| crystal | case | method | remark | E(2-/-) - E_VBM [eV] | E_CBM - E(2-/-) [eV] |
|---|---|---|---|---|---|
| β-silicon nitride | oxygen interstitial paired with a magnesium-on-silicon substitution | HSE06 | Mg_Si–O_i can rearrange into a lower defect | 1.78 | 3.99 |